DFT results

With RPBE//rev-vdW-DF2, we obtain for the reaction CH4* → CH3* + H* on Al/Ru-terminated RuAl(110) (remark: the reactant is unbound in this method, so this means little) an ETS − EIS, with the adsorbed reactant as initial state of 0.75 eV.